Task: estimate the r2SCAN+rVV10 result for GeSeH$_{2}$ (No. 8).
Answer: mass per unit volume 3.033 g/cm3, average nearest-neighbor distance 1.638 Å, lattice parameter a 6.254 Å, cell length b 3.609 Å, β (conventional cell) 106.8 ° and ⟨d⟩ from the Se site to its 3 NNs 2.531 Å

Q: What does r2SCAN give for Ga$_{3}$AlInBi$_{3}$Sb$_{2}$ (No. 1)?
A: The mass per unit volume is 6.347 g/cm3, the average nearest-neighbor distance is 2.712 Å, the lattice parameter a is 6.352 Å, the cell length b is 7.758 Å, the unit-cell edge length c is 7.779 Å and the average nearest-neighbor distance around Al (CN = 4) is 2.738 Å.

Q: What does r2SCAN give for LaRuP (No. 129)?
A: The mass per unit volume is 6.685 g/cm3, the average nearest-neighbor distance is 2.601 Å, the lattice parameter a is 4.015 Å, the unit-cell edge length c is 8.349 Å and the ⟨d⟩ from the La site to its 8 NNs is 3.137 Å.

Q: What does r2SCAN give for Zr$_{4}$SiSn (No. 97)?
A: The mass per unit volume is 6.683 g/cm3, the average nearest-neighbor distance is 2.863 Å, the lattice parameter a is 6.806 Å, the unit-cell edge length c is 5.490 Å and the ⟨d⟩ from the Si site to its 10 NNs is 2.887 Å.

Q: What does HSE06 give for Ba$_{3}$NP (No. 194)?
A: The mass per unit volume is 5.137 g/cm3, the average nearest-neighbor distance is 2.825 Å, the lattice parameter a is 7.242 Å, the unit-cell edge length c is 6.503 Å and the ⟨d⟩ from the P site to its 12 NNs is 3.751 Å.

Q: What does r2SCAN give for In$_{2}$Al$_{2}$N$_{3}$As (No. 8)?
A: The mass per unit volume is 5.346 g/cm3, the average nearest-neighbor distance is 2.032 Å, the lattice parameter a is 12.81 Å, the cell length b is 3.538 Å, the unit-cell edge length c is 6.092 Å and the β (conventional cell) is 115.6 °.

Task: estimate the HSE06 result for K$_{2}$MgBrClI$_{2}$ (No. 71).
Answer: mass per unit volume 3.249 g/cm3, average nearest-neighbor distance 2.928 Å, lattice parameter a 4.998 Å, cell length b 5.363 Å, unit-cell edge length c 17.99 Å and average nearest-neighbor distance around Cl (CN = 2) 2.499 Å

Q: What does r2SCAN give for Ti4IrZn (P4/mmm)?
A: The mass per unit volume is 7.915 g/cm3, the average nearest-neighbor distance is 2.714 Å, the lattice parameter a is 3.048 Å, the unit-cell edge length c is 10.14 Å and the ⟨d⟩ from the Zn site to its 12 NNs is 2.846 Å.

Task: estimate the r2SCAN result for Pd$_{3}$Zn$_{2}$Al (No. 65).
Answer: mass per unit volume 9.412 g/cm3, average nearest-neighbor distance 2.609 Å, lattice parameter a 4.340 Å, cell length b 13.02 Å, unit-cell edge length c 2.980 Å and ⟨d⟩ from the Pd site to its 8 NNs 2.632 Å

Task: estimate the r2SCAN result for Rb$_{2}$HfCl$_{2}$I$_{4}$ (No. 12).
Answer: mass per unit volume 4.434 g/cm3, average nearest-neighbor distance 2.858 Å, lattice parameter a 13.04 Å, cell length b 8.188 Å, unit-cell edge length c 6.591 Å and β (conventional cell) 98.98 °

Task: estimate the r2SCAN result for ScCuO$_{2}$ (No. 113).
Answer: mass per unit volume 5.354 g/cm3, average nearest-neighbor distance 2.046 Å, lattice parameter a 5.206 Å, unit-cell edge length c 3.216 Å and ⟨d⟩ from the O site to its 5 NNs 2.125 Å

Experimentally, unstrained CsCdCl3 (P63/mmc) has a density of 3.96 g/cm³ (single crystal, measured density).
Q: What does r2SCAN give for cubic cesium cadmium trichloride (+3% biaxial strain in the (001) plane)?
A: The mass per unit volume is 3.855 g/cm3, the average nearest-neighbor distance is 2.864 Å, the minimum distance from Cl to its nearest neighbors is 2.581 Å, the maximum first-shell bond length around chlorine is 2.709 Å and the out-of-plane strain ε$_{⊥}$ for the (001) orientation is -1.861 %.